DFT results

| Crystal | Space group | Case | Theory | Result | experimental value |
|---|---|---|---|---|---|
| Sn2Te2Se | R-3m | - | v2-sregTM | DOS near E$_F$ (about ±0.2 eV) 0.452 states/eV per atom | - |
| CdSnSb2 | I-42d | - | DFT-PBEsol | formation energy per atom 0.01 eV/atom | - |
| wurtz-stannite Ag$_2$CdSnS$_4$ | - | - | evGW@r2SCAN | calculated energy gap 1.34 eV | - |
| Nb$_5$Mn$_4$Ru | P4/mmm | - | DFT-r2SCAN | DOS near E$_F$ (about ±0.4 eV) 0.497 states/eV per atom | - |
| ScIrGa | Pnma | Pb substituting for Ga, 1 in 8 | DFT-r2SCAN | DOS near E$_F$ (about ±0.4 eV) 0.490 states/eV per atom | - |
| ordered Ga$_{0.25}$Al$_{0.75}$Sb | Cc | - | SOGGA | calculated largest spacing between adjacent energy levels near the Fermi level 0.923 eV; calculated energy gap between occupied and unoccupied states 0.923 eV | - |
| PbF$_3$(001) surface | Fm$\bar{3}$m | film 18.0 angstroms in thickness | DFT-HSE06 | surface energy per unit area 0.17 J/m2 | - |
| ZrMoSi(010) surface | Pnma | film 7.0 angstroms in thickness | DFT-r2SCAN | nearest-neighbor distance averaged over all atoms 2.574 Å; film thickness measured between the outermost atomic centers 5.525 Å; shortest interatomic distance 2.501 Å | - |
| MnAlSi | P4/nmm | lead substituting for aluminum, 1/8 substitution | TM | DOS near E$_F$ (about ±0.4 eV) 0.458 states/eV per atom; spin polarisation of the electronic states near the Fermi level -25.14 %; total spin moment per cell 14.54 μ_B; largest single-site spin moment (m$_{max}$) 1.971 μ_B | - |
| BeO | P4$_2$/mnm | - | DFT-HSE06 | strong-absorption edge at α = 10 × 10⁴ cm⁻¹ 9.846 eV; reflectance at 589 nm 5.656 %; n(589 nm) 1.624; k (589 nm) 0.000; n(193 nm) 1.718; k (193 nm) 0.000 | BeO (P63mc): refractive index 1.679 (extrapolated to infinite wavelength) |
| BaIrAs$_2$(001) surface | Cmcm | film 4.5 angstroms in thickness | HSEsol | calculated energy gap 0.00 eV | - |
| RuBiPb | Fdd2 | - | PET-MAD-S 1.6 (machine-learned potential) | formation energy per atom 0.19 eV/atom | - |